DFT results

Calculations on MgReH9 (#146) with r2SCAN with spin-orbit coupling yield a valence-band-edge spin splitting calculated with r²SCAN of 48 meV, a valence-band-edge Rashba constant calculated with r²SCAN of 0.24 eV Å, a r²SCAN VB-edge uniaxial spin fraction of 100 %, a r2SCAN spin splitting at the conduction band minimum of 0.000 meV and a r²SCAN conduction-band-edge Rashba constant of 0.03 eV Å.
With r2SCAN with spin-orbit coupling, we obtain for K2CuAuCl6 (C2/m) a valence-band-edge spin splitting calculated with r²SCAN of 0.000 meV, a valence-band-edge Rashba constant calculated with r²SCAN of 0.00 eV Å, a r2SCAN spin splitting at the conduction band minimum of 0.000 meV, a r²SCAN conduction-band-edge Rashba constant of 0.00 eV Å and a valley splitting energy at the top of the valence band with the r2SCAN meta-GGA of 0.000 meV.
Calculations on Na3TaO4 (#13) with r2SCAN with spin-orbit coupling yield a valence-band-edge spin splitting calculated with r²SCAN of 0.000 meV, a valence-band-edge Rashba constant calculated with r²SCAN of 0.00 eV Å, a r2SCAN spin splitting at the conduction band minimum of 0.000 meV, a r²SCAN conduction-band-edge Rashba constant of 0.00 eV Å and a valley splitting energy at the top of the valence band with the r2SCAN meta-GGA of 0.000 meV.
With r2SCAN with spin-orbit coupling, we obtain for Y4Ge2BrCl3 (R3m) a valence-band-edge spin splitting calculated with r²SCAN of 0.000 meV, a valence-band-edge Rashba constant calculated with r²SCAN of 0.00 eV Å, a r2SCAN spin splitting at the conduction band minimum of 0.000 meV, a r²SCAN conduction-band-edge Rashba constant of 0.02 eV Å and a valley splitting energy at the top of the valence band with the r2SCAN meta-GGA of 0.000 meV.
With r2SCAN with spin-orbit coupling, we obtain for LiSrN (#131) a valence-band-edge spin splitting calculated with r²SCAN of 0.000 meV, a valence-band-edge Rashba constant calculated with r²SCAN of 0.00 eV Å, a r2SCAN spin splitting at the conduction band minimum of 0.000 meV, a r²SCAN conduction-band-edge Rashba constant of 0.00 eV Å and a valley splitting energy at the top of the valence band with the r2SCAN meta-GGA of 0.000 meV.
With r2SCAN with spin-orbit coupling, we obtain for Li4BiSe2I3 (#166) a valence-band-edge spin splitting calculated with r²SCAN of 0.000 meV, a valence-band-edge Rashba constant calculated with r²SCAN of 0.00 eV Å, a r2SCAN spin splitting at the conduction band minimum of 0.000 meV, a r²SCAN conduction-band-edge Rashba constant of 0.00 eV Å and a valley splitting energy at the top of the valence band with the r2SCAN meta-GGA of 0.000 meV.
Calculations on TlCuS (#129) with r2SCAN with spin-orbit coupling yield a valence-band-edge spin splitting calculated with r²SCAN of 0.000 meV, a valence-band-edge Rashba constant calculated with r²SCAN of 0.00 eV Å, a r2SCAN spin splitting at the conduction band minimum of 0.000 meV, a r²SCAN conduction-band-edge Rashba constant of 0.00 eV Å and a valley splitting energy at the top of the valence band with the r2SCAN meta-GGA of 0.000 meV.
With r2SCAN with spin-orbit coupling, we obtain for TlCaI3 (Cmcm) a valence-band-edge spin splitting calculated with r²SCAN of 0.000 meV, a valence-band-edge Rashba constant calculated with r²SCAN of 0.00 eV Å, a r2SCAN spin splitting at the conduction band minimum of 0.000 meV, a r²SCAN conduction-band-edge Rashba constant of 0.00 eV Å and a valley splitting energy at the top of the valence band with the r2SCAN meta-GGA of 0.000 meV.
With r2SCAN with spin-orbit coupling, we obtain for Os3As4Te2 (Pnnm) a valence-band-edge spin splitting calculated with r²SCAN of 0.000 meV, a valence-band-edge Rashba constant calculated with r²SCAN of 0.00 eV Å, a r2SCAN spin splitting at the conduction band minimum of 0.000 meV, a r²SCAN conduction-band-edge Rashba constant of 0.00 eV Å and a valley splitting energy at the top of the valence band with the r2SCAN meta-GGA of 0.000 meV.
With r2SCAN with spin-orbit coupling, we obtain for MgBe2As2 (P-3m1) a valence-band-edge spin splitting calculated with r²SCAN of 0.000 meV, a valence-band-edge Rashba constant calculated with r²SCAN of 0.00 eV Å, a r2SCAN spin splitting at the conduction band minimum of 0.000 meV, a r²SCAN conduction-band-edge Rashba constant of 0.00 eV Å and a valley splitting energy at the top of the valence band with the r2SCAN meta-GGA of 0.000 meV.
With r2SCAN with spin-orbit coupling, we obtain for cinnabar-type HgTe a valence-band-edge spin splitting calculated with r²SCAN of 52 meV, a valence-band-edge Rashba constant calculated with r²SCAN of 0.57 eV Å, a r²SCAN VB-edge uniaxial spin fraction of 40 %, a r2SCAN spin splitting at the conduction band minimum of 3 meV and a r²SCAN conduction-band-edge Rashba constant of 0.26 eV Å.
Calculations on Cs3I2Cl3 (#123) with r2SCAN with spin-orbit coupling yield a valence-band-edge spin splitting calculated with r²SCAN of 0.000 meV, a valence-band-edge Rashba constant calculated with r²SCAN of 0.00 eV Å, a r2SCAN spin splitting at the conduction band minimum of 0.000 meV, a r²SCAN conduction-band-edge Rashba constant of 0.00 eV Å and a valley splitting energy at the top of the valence band with the r2SCAN meta-GGA of 0.000 meV.
With r2SCAN with spin-orbit coupling, we obtain for orthorhombic CsPbBr3 (#62) a valence-band-edge spin splitting calculated with r²SCAN of 0.000 meV, a valence-band-edge Rashba constant calculated with r²SCAN of 0.00 eV Å, a r2SCAN spin splitting at the conduction band minimum of 0.000 meV, a r²SCAN conduction-band-edge Rashba constant of 0.00 eV Å and a valley splitting energy at the top of the valence band with the r2SCAN meta-GGA of 0.000 meV.
With r2SCAN with spin-orbit coupling, we obtain for KBaBiCl6 (#7) a valence-band-edge spin splitting calculated with r²SCAN of 0.000 meV, a valence-band-edge Rashba constant calculated with r²SCAN of 0.01 eV Å, a r2SCAN spin splitting at the conduction band minimum of 1 meV, a r²SCAN conduction-band-edge Rashba constant of 0.04 eV Å and a valley splitting energy at the top of the valence band with the r2SCAN meta-GGA of 0.000 meV.
Calculations on PbLuCuSe3 (#63) with r2SCAN with spin-orbit coupling yield a valence-band-edge spin splitting calculated with r²SCAN of 0.000 meV, a valence-band-edge Rashba constant calculated with r²SCAN of 0.00 eV Å, a r2SCAN spin splitting at the conduction band minimum of 0.000 meV, a r²SCAN conduction-band-edge Rashba constant of 0.00 eV Å and a valley splitting energy at the top of the valence band with the r2SCAN meta-GGA of 0.000 meV.
With r2SCAN with spin-orbit coupling, we obtain for AgBiSeCl2 (#63) a valence-band-edge spin splitting calculated with r²SCAN of 0.000 meV, a valence-band-edge Rashba constant calculated with r²SCAN of 0.00 eV Å, a r2SCAN spin splitting at the conduction band minimum of 0.000 meV, a r²SCAN conduction-band-edge Rashba constant of 0.00 eV Å and a valley splitting energy at the top of the valence band with the r2SCAN meta-GGA of 0.000 meV.
Calculations on ReIrGa2Al2 (#22) with r2SCAN with spin-orbit coupling yield a valence-band-edge spin splitting calculated with r²SCAN of 1 meV, a valence-band-edge Rashba constant calculated with r²SCAN of 0.12 eV Å, a r²SCAN VB-edge uniaxial spin fraction of 56 %, an overall single-axis fraction of the VBM spin texture (r2SCAN) of 56 % and a r2SCAN spin splitting at the conduction band minimum of 74 meV.
Calculations on SrZnNF (#129) with r2SCAN with spin-orbit coupling yield a valence-band-edge spin splitting calculated with r²SCAN of 0.000 meV, a valence-band-edge Rashba constant calculated with r²SCAN of 0.00 eV Å, a r2SCAN spin splitting at the conduction band minimum of 0.000 meV, a r²SCAN conduction-band-edge Rashba constant of 0.00 eV Å and a valley splitting energy at the top of the valence band with the r2SCAN meta-GGA of 0.000 meV.
With r2SCAN with spin-orbit coupling, we obtain for CaSO4 (#141) a valence-band-edge spin splitting calculated with r²SCAN of 0.000 meV, a valence-band-edge Rashba constant calculated with r²SCAN of 0.00 eV Å, a r2SCAN spin splitting at the conduction band minimum of 0.000 meV, a r²SCAN conduction-band-edge Rashba constant of 0.00 eV Å and a valley splitting energy at the top of the valence band with the r2SCAN meta-GGA of 0.000 meV.
Calculations on BiReO4(TeO3) (P21) with r2SCAN with spin-orbit coupling yield a valence-band-edge spin splitting calculated with r²SCAN of 3 meV, a valence-band-edge Rashba constant calculated with r²SCAN of 0.05 eV Å, a r²SCAN VB-edge uniaxial spin fraction of 64 %, an overall single-axis fraction of the VBM spin texture (r2SCAN) of 64 % and a r2SCAN spin splitting at the conduction band minimum of 66 meV.
Calculations on PbPt2I6 (#2) with r2SCAN with spin-orbit coupling yield a valence-band-edge spin splitting calculated with r²SCAN of 0.000 meV, a valence-band-edge Rashba constant calculated with r²SCAN of 0.00 eV Å, a r2SCAN spin splitting at the conduction band minimum of 0.000 meV, a r²SCAN conduction-band-edge Rashba constant of 0.00 eV Å and a valley splitting energy at the top of the valence band with the r2SCAN meta-GGA of 0.000 meV.
Calculations on Bi2ZnTiO6 (#99) with r2SCAN with spin-orbit coupling yield a valence-band-edge spin splitting calculated with r²SCAN of 0.000 meV, a valence-band-edge Rashba constant calculated with r²SCAN of 0.04 eV Å, a r2SCAN spin splitting at the conduction band minimum of 20 meV, a r²SCAN conduction-band-edge Rashba constant of 0.41 eV Å and a uniaxial spin fraction at the CB edge (r2SCAN) of 50 %.
With r2SCAN with spin-orbit coupling, we obtain for Rb2NiP2 (#63) a valence-band-edge spin splitting calculated with r²SCAN of 0.000 meV, a valence-band-edge Rashba constant calculated with r²SCAN of 0.00 eV Å, a r2SCAN spin splitting at the conduction band minimum of 0.000 meV, a r²SCAN conduction-band-edge Rashba constant of 0.00 eV Å and a valley splitting energy at the top of the valence band with the r2SCAN meta-GGA of 0.000 meV.
Calculations on Nb2Co2GaSb (#160) with r2SCAN with spin-orbit coupling yield a valence-band-edge spin splitting calculated with r²SCAN of 0.000 meV, a valence-band-edge Rashba constant calculated with r²SCAN of 0.04 eV Å, a r2SCAN spin splitting at the conduction band minimum of 1 meV, a r²SCAN conduction-band-edge Rashba constant of 0.08 eV Å and a uniaxial spin fraction at the CB edge (r2SCAN) of 95 %.
With r2SCAN with spin-orbit coupling, we obtain for Cs4Li2In2Pb7 (#5) a valence-band-edge spin splitting calculated with r²SCAN of 77 meV, a r2SCAN spin splitting at the conduction band minimum of 45 meV, a r²SCAN conduction-band-edge Rashba constant of 0.63 eV Å, a uniaxial spin fraction at the CB edge (r2SCAN) of 90 % and an overall single-axis fraction of the CBM spin texture (r2SCAN) of 55 %.
Calculations on TlLuHgSe3 (#2) with r2SCAN with spin-orbit coupling yield a valence-band-edge spin splitting calculated with r²SCAN of 0.000 meV, a valence-band-edge Rashba constant calculated with r²SCAN of 0.00 eV Å, a r2SCAN spin splitting at the conduction band minimum of 0.000 meV, a r²SCAN conduction-band-edge Rashba constant of 0.00 eV Å and a valley splitting energy at the top of the valence band with the r2SCAN meta-GGA of 0.000 meV.
With r2SCAN with spin-orbit coupling, we obtain for RbCa2InBr6 (#38) a valence-band-edge spin splitting calculated with r²SCAN of 5 meV, a r2SCAN spin splitting at the conduction band minimum of 8 meV, a r²SCAN conduction-band-edge Rashba constant of 0.14 eV Å, a uniaxial spin fraction at the CB edge (r2SCAN) of 90 %, an overall single-axis fraction of the CBM spin texture (r2SCAN) of 90 % and a valley splitting energy at the top of the valence band with the r2SCAN meta-GGA of 0.000 meV.
Calculations on Na3La5Sb6 (R3) with r2SCAN with spin-orbit coupling yield a valence-band-edge spin splitting calculated with r²SCAN of 6 meV, a valence-band-edge Rashba constant calculated with r²SCAN of 0.22 eV Å, a r²SCAN VB-edge uniaxial spin fraction of 48 %, an overall single-axis fraction of the VBM spin texture (r2SCAN) of 44 % and a r2SCAN spin splitting at the conduction band minimum of 6 meV.
Calculations on Rb2PtAs2 (#63) with r2SCAN with spin-orbit coupling yield a valence-band-edge spin splitting calculated with r²SCAN of 0.000 meV, a valence-band-edge Rashba constant calculated with r²SCAN of 0.00 eV Å, a r2SCAN spin splitting at the conduction band minimum of 0.000 meV, a r²SCAN conduction-band-edge Rashba constant of 0.00 eV Å and a valley splitting energy at the top of the valence band with the r2SCAN meta-GGA of 0.000 meV.
With r2SCAN with spin-orbit coupling, we obtain for ordered Cs0.5Li0.5AuTe (#66) a valence-band-edge spin splitting calculated with r²SCAN of 0.000 meV, a valence-band-edge Rashba constant calculated with r²SCAN of 0.00 eV Å, a r2SCAN spin splitting at the conduction band minimum of 0.000 meV, a r²SCAN conduction-band-edge Rashba constant of 0.00 eV Å and a valley splitting energy at the top of the valence band with the r2SCAN meta-GGA of 0.000 meV.
Calculations on BaTiWO6 (#182) with r2SCAN with spin-orbit coupling yield a valence-band-edge spin splitting calculated with r²SCAN of 1 meV, a valence-band-edge Rashba constant calculated with r²SCAN of 0.06 eV Å, a r²SCAN VB-edge uniaxial spin fraction of 50 %, a r2SCAN spin splitting at the conduction band minimum of 0.000 meV and a valley splitting energy at the top of the valence band with the r2SCAN meta-GGA of 0.000 meV.
Calculations on AgHgSbSe2S (Cmc21) with r2SCAN with spin-orbit coupling yield a valence-band-edge spin splitting calculated with r²SCAN of 16 meV, a valence-band-edge Rashba constant calculated with r²SCAN of 0.32 eV Å, a r²SCAN VB-edge uniaxial spin fraction of 99 %, an overall single-axis fraction of the VBM spin texture (r2SCAN) of 99 % and a r2SCAN spin splitting at the conduction band minimum of 38 meV.